DFT results

Crystal & Space group & Theory & Calculated direct gap Eg,dir [eV] \\
\hline
cubic Ag3PO4 (silver(I) phosphate) & P-43m & HSEsol & 2.794 \\